tetragonal PtTl₂Cl₅Br (space group I4mm, no. 107), neutral missing Pt atom (v_Pt), 36-site supercell | HSE06 | average outward relaxation of the first-neighbor shell around the defect -0.227 Å | largest host-atom relaxation distance 2.007 Å
monoclinic Rb₄HCl₂Br (space group P2/m, no. 10), neutral missing Rb atom (v_Rb) (next to 2 Br, 3 Cl and 1 H), 32-site supercell | r2SCAN | average outward relaxation of the first-neighbor shell around the defect 0.171 Å | largest host-atom relaxation distance 0.346 Å
orthorhombic Ga₂Se₃ (space group Imm2, no. 44), neutral missing Ga atom (v_Ga), 45-site supercell | r2SCAN | average outward relaxation of the first-neighbor shell around the defect -0.103 Å | largest host-atom relaxation distance 0.353 Å
cubic RhVSb (space group F4̄3m, no. 216), neutral missing Rh atom (Va_Rh), 24-site supercell | r2SCAN | average outward relaxation of the first-neighbor shell around the defect -0.136 Å | largest host-atom relaxation distance 0.311 Å